First-principles data

1. Ga2Al2BAs5 in R3m: HLE17 calculated bandgap 0.32 eV
2. Hf5Mn4Cu in P4/mmm, +1.2% uniaxial strain along [110]: HSEsol near-Fermi-level density of states (DOS, window half-width ≈ 0.2 eV) 0.613 states/eV per atom, degree of spin polarisation around E_F -42.99 %, largest single-site spin moment (m_max) 3.341 μB
3. xenon (Xe) in #229, [001]–[110] shear strain: +2.4%: r²SCAN+D3(BJ) CBM effective mass 0.41 m₀
4. C18H15BrF3NO in #1: HSE06+D3(BJ) CBM effective mass 1.93 m₀
5. Ag2SbGaTe4 in C2: HSE06 hybrid DFT (remark: doubtful) CBM effective mass 0.36 m₀
6. Pd4AuIn in #12: r2SCAN meta-GGA E_form -0.35 eV per atom
7. SnGa2GeP4 in #42: HSE06 hybrid DFT calculated bandgap 0.00 eV
8. WCuRu3 in #8: GGA-PBEsol E_form 0.14 eV per atom